Calculated properties

Crystal; Space group; System; Theory; Remark; ⁹¹Zr isotropic hyperfine coupling constant [MHz]
m-zirconium(IV) oxide; -; nearest-neighbor Si_Zr–Y_Zr pair, charge 0, spin 1/2, about C1 symmetry, nucleus: Zr with 7 O at 2.05 to 2.31 Å, 2.12 Å from the atom with the most spin; PBEsol on HSE06 geometries; "a lower, rearranged state exists; the isotropic part is numerically unsure by about 3 MHz; the isotropic part lacks core polarization"; 16.0
ordered Hf0.5Zr0.5O2; Pc; nearest-neighbor Ta_Hf–Y_Hf pair, polar orthorhombic phase, Hf and Zr in alternate (001) planes, charge +1, spin 1/2, about C1 symmetry, nucleus: Zr with 7 O at 2.04 to 2.26 Å, 3.13 Å from the atom with the most spin; HSE06; "a lower, rearranged state exists; the isotropic part is numerically unsure by about 3 MHz; the isotropic part lacks core polarization"; 4.82